the gas-phase dissociative electron attachment e⁻ + Sb(OMe)2 → Sb(OMe)⁻ + OCH3 was studied in r2SCAN-D4//ωB97X-D3(BJ) (remark: not checked against measurements), where its thermochemical threshold energy at 0 K equals 1.58 eV.

The reaction Mo(MeCp)(CO)2(NO) → O* + C8H7MoNO2* (Mo(MeCp)(CO)2(NO) = dicarbonyl(methylcyclopentadienyl)(nitrosyl)molybdenum) at a full inhibitor layer of bis(dimethylamino)dimethylsilane (bound by SiMe2(NMe2)2 → SiC6H17N2* + ½ H2; 2.0 per nm²), less one molecule per cell, on Mo(110) (clean surface) (1.54 nm² periodic slab model) was studied in r2SCAN+rVV10 (remark: not checked against measurements; from a constrained structure, not a true saddle), where its transition-state energy (relative to the separated reactants) equals -7.84 eV and its shift of the transition-state energy by the inhibitor (inhibited less uninhibited surface, each at its best site) equals -1.06 eV.